First-principles data

Formula; Space group; Case; Theory; Remark; Energy of substitution [eV]
ZrSc3; C2/m, monoclinic; substitutional lutetium impurity at the scandium site (site 1 of 3), 1 in 24; DFT-r2SCAN; -; 0.09
Ca3Pt4Ga4; I-42m; Hg substituting for Ga, 1 in 12; SG4; doubtful: it includes the strain energy of another functional's geometry; 1.22
Ba2Pd4ZnAs3; P-4m2; Cu substituting for Pd (site 2 of 3), 1 in 16; DFT-HSE06; -; 0.54
PtCu3; Pm-3m; Ca substituting for Pt, 1 in 8; vdW-DF-C09; doubtful: it includes the strain energy of another functional's geometry; 1.14
BiAg3Se4; I-42m, tetragonal; substitutional mercury impurity at the silver site (site 1 of 2), 1 in 12; DFT-PBEsol; -; -0.41
SnInSr2; P21/m, monoclinic; substitutional hafnium impurity at the strontium site (next to 4 In and 3 Sn), 1 in 16; SOGGA; doubtful: it includes the strain energy of another functional's geometry; 1.94
Sc5SbTe4; I4/m, tetragonal; substitutional sulfur impurity at the tellurium site, 1 in 12; r²SCAN+SOC; doubtful: it includes the strain energy of another functional's geometry; -1.73
ReMoW2S8; Imm2, orthorhombic; substitutional bismuth impurity at the tungsten site, 1 in 4; r²SCAN+rVV10; -; 6.04
Mo2TaTi; P4/mmm, tetragonal; substitutional scandium impurity at the tantalum site, 1 in 8; PET-MAD-S 1.6 (machine-learned potential); -; 1.32
Bi3ScBa4O12; Im-3m, cubic; substitutional lead impurity at the bismuth site, 1 in 6; vdW-DF-cx; doubtful: it includes the strain energy of another functional's geometry; 0.36
HgCN2 (mercuric cyanamide); P21/c, monoclinic; substitutional antimony impurity at the mercury site, 1 in 8; DFT (LDA); doubtful: it includes the strain energy of another functional's geometry; 0.49
YScTa2O8; C2; P substituting for O (site 4 of 4), 1 in 16; DFT-r2SCAN; -; 7.70
Al3InP3Sb; R3m, rhombohedral; substitutional zinc impurity at the aluminum site (next to 4 P), 1 in 12; optPBE-vdW; -; 0.84
NbS3-I; P-1; Cr substituting for Nb (site 1 of 2), 1 in 8; r²SCAN+rVV10; -; 1.63
Zn5Mg2O7; C2/m, monoclinic; substitutional indium impurity at the zinc site (site 1 of 3), 1 in 15; mBEEF; doubtful: it includes the strain energy of another functional's geometry; 1.74
trirutile-type Bi2MgO6; -; substitutional iron impurity at the bismuth site, 1 in 8; DFT-PBEsol; -; 0.44
AgAl4; C2/m; Si substituting for Al, 1 in 24; DFT (LDA); doubtful: it includes the strain energy of another functional's geometry; 0.55
chalcopyrite magnesium silicon arsenide; I-42d, tetragonal; substitutional niobium impurity at the magnesium site, 1 in 16; r²SCAN+D3(BJ); -; 2.90
RhLaAsO; P4/nmm, tetragonal; substitutional antimony impurity at the arsenic site, 1 in 8; SevenNet-0 (machine-learned potential); -; 0.20
In2CuAu3; P4mm, tetragonal; substitutional lead impurity at the indium site (next to 6 Au and 4 Cu), 1 in 8; PET-OMAD-S (machine-learned potential); -; 0.77
Sr2AlNbO6 (strontium aluminum niobate); Fm-3m, cubic; substitutional iron impurity at the niobium site, 1 in 4; DFT-PBEsol; -; 6.53
chalcopyrite-type zinc tin antimonide; -; substitutional palladium impurity at the zinc site, 1 in 10; r²SCAN+rVV10; doubtful: it includes the strain energy of another functional's geometry; 0.38
MnCrAs; P4/nmm, tetragonal; substitutional zinc impurity at the manganese site, 1 in 8; DFT-PBEsol; -; 0.61
Zn3SbI3; Pm; As substituting for Sb, 1 in 4; PET-MAD-S 1.6 (machine-learned potential); -; -0.48
Ag2Au; P-62m, hexagonal; substitutional copper impurity at the gold site (site 1 of 2), 1 in 9; r²SCAN-L; doubtful: it includes the strain energy of another functional's geometry; 0.39
In2Si2O7; Fd-3m; Sb substituting for Si, 1 in 8; DFT-HSE06; -; 6.22
double perovskite WFeBa2O6; Fm-3m, cubic; substitutional bismuth impurity at the iron site, 1 in 4; WC; doubtful: it includes the strain energy of another functional's geometry; 3.48
Rh6B2Sn3Bi2; P-62m, hexagonal; substitutional iron impurity at the rhodium site, 1 in 12; DFT (LDA); doubtful: it includes the strain energy of another functional's geometry; 0.95
geikielite (magnesium titanium trioxide); -; substitutional ruthenium impurity at the titanium site, 1 in 14; DFT-HSE06; -; 7.19
Sb2Se3 (diantimony triselenide); P21/m, monoclinic; substitutional bromine impurity at the selenium site (site 3 of 3), 1 in 24; DFT-HSE06; doubtful: it includes the strain energy of another functional's geometry; -0.22
Co2LaBP; I4mm, tetragonal; substitutional yttrium impurity at the lanthanum site, 1 in 5; DFT-HSE06; doubtful: it includes the strain energy of another functional's geometry; -0.01
orthorhombic tungsten monoboride; -; substitutional silver impurity at the tungsten site, 1 in 14; DFT-HSE06; -; 3.30